DFT results

Q: What does r2SCAN meta-GGA give for RbH8InN4 [P4/n] ((001) in-plane biaxial strain of +1.5%) (remark: doubtful)?
A: The hole eff. mass (directional harmonic avg.) is 3.158 m_e.

Task: estimate the revTPSS result for ordered CuGa0.5Al0.5O2 [P-3m1] (-0.5% strain applied along the [11-20] axis) (remark: doubtful).
Answer: hole eff. mass (directional harmonic avg.) 3.305 m_e